DFT-r2SCAN run on NaUO2(BO3) (space group Pbcm) finished: electric field gradient Vzz at Na = 1.62 ×10²¹ V/m², Na quadrupolar asymmetry parameter ηQ = 0.39, Na quadrupolar coupling magnitude = 4.08 MHz, highest pure quadrupole resonance frequency of sodium = 2.09 MHz, electric field gradient Vzz at U = 94.2 ×10²¹ V/m², U quadrupolar asymmetry parameter ηQ = 0.08
r²SCAN+U run on Sr3PbNiO6 (space group R-3c) finished: electric field gradient Vzz at Sr = 5.20 ×10²¹ V/m², Sr quadrupolar asymmetry parameter ηQ = 0.61, Sr quadrupolar coupling magnitude = 38.4 MHz, highest pure quadrupole resonance frequency of strontium = 6.20 MHz, electric field gradient Vzz at Pb = -18.8 ×10²¹ V/m², Pb quadrupolar asymmetry parameter ηQ = 0.00